- Li4GaBr5 (space group I4/m): PET-OMat-S (machine-learned potential) (remark: without LO-TO splitting) top zone-centre optical mode 272 cm^-1
- Ta₅W (space group P3̄m1, #164), at 4 GPa: SevenNet-l3i5 (machine-learned potential) (remark: without LO-TO splitting) top zone-centre optical mode 186 cm^-1
- TaAsP (space group P4/nmm): PET-OMat-S (machine-learned potential) (remark: without LO-TO splitting) top zone-centre optical mode 330 cm^-1
- 4H-Ag (space group P6₃/mmc, #194): PET-OMAD-S (machine-learned potential) (remark: without LO-TO splitting) top zone-centre optical mode 176 cm^-1
- SrMgZnGa₂ (space group I4̄m2, #119), at 4 GPa: PET-OMat-S (machine-learned potential) (remark: without LO-TO splitting) top zone-centre optical mode 258 cm^-1
- LaInSe₂ (space group Pmn2₁, #31): PET-OMat-S (machine-learned potential) (remark: without LO-TO splitting) top zone-centre optical mode 186 cm^-1
- Cu₂TeBr₆ (space group R3̄, #148): rev-vdW-DF2 (remark: without LO-TO splitting) top zone-centre optical mode 208 cm^-1
- BaMg₅P₄ (space group P3̄m1, #164), +2.25% uniaxial strain along [1-100]: DFT-r2SCAN (remark: without LO-TO splitting) top zone-centre optical mode 358 cm^-1
- cubic BaMoO₃: WC (remark: without LO-TO splitting) top zone-centre optical mode 540 cm^-1
- HfRu2Sb (space group P4/mmm): DFT-PBEsol (remark: without LO-TO splitting) top zone-centre optical mode 209 cm^-1
- Y₄Pd₃PtBi₄ (space group P4̄3m, #215): PET-OMat-S (machine-learned potential) (remark: without LO-TO splitting) top zone-centre optical mode 167 cm^-1
- Al₂CS (space group I4̄2d, #122): DFT-PBEsol (remark: without LO-TO splitting) top zone-centre optical mode 762 cm^-1
- Al4Se3S3 (space group Cm), +1% uniaxial strain along [001]: r2SCAN+D3(BJ) (remark: without LO-TO splitting) top zone-centre optical mode 513 cm^-1
- ordered Si₀.₂₅Ge₀.₇₅ (space group I4̄2d, #122): DFT-r2SCAN (remark: without LO-TO splitting) top zone-centre optical mode 400 cm^-1
- HfZr₂ (space group P6/mmm, #191), -0.5% biaxial strain in the (0001) plane: DFT-r2SCAN (remark: without LO-TO splitting) top zone-centre optical mode 163 cm^-1
- Ni₂CuIn (space group Fm3̄m, #225): DFT-PBEsol (remark: without LO-TO splitting) top zone-centre optical mode 236 cm^-1
- ScIr₂Ga (space group Fm3̄m, #225), +2% biaxial strain in the (110) plane: DFT-HSE06 (remark: without LO-TO splitting) top zone-centre optical mode 298 cm^-1
- N₂S₃O₂ (space group C2/c, #15), at 2 GPa: HSE06+D3(BJ) (remark: without LO-TO splitting) top zone-centre optical mode 1269 cm^-1
- Ga₂GeTe (space group I4̄2d, #122), +3% biaxial strain in the (001) plane, other dimensions held: DFT-r2SCAN (remark: without LO-TO splitting) top zone-centre optical mode 271 cm^-1
- MnIn (space group P6/mmm, #191), +2% uniaxial strain along [11-20], other dimensions held: DFT-r2SCAN (remark: without LO-TO splitting) top zone-centre optical mode 243 cm^-1
- SnHg₃ZnS₅ (space group R3m, #160): DFT-PBEsol (remark: without LO-TO splitting) top zone-centre optical mode 309 cm^-1
- TiAgB (space group Cmcm, #63), +1.2% biaxial strain in the (100) plane: DFT-PBEsol (remark: without LO-TO splitting) top zone-centre optical mode 812 cm^-1
- CsRbGeBr4 (space group I4mm), +2% biaxial strain in the (110) plane: DFT-PBEsol (remark: without LO-TO splitting) top zone-centre optical mode 123 cm^-1
- Sr2TaNO3 (space group Cmcm), -2.4% biaxial strain in the (010) plane: DFT-r2SCAN (remark: without LO-TO splitting) top zone-centre optical mode 1014 cm^-1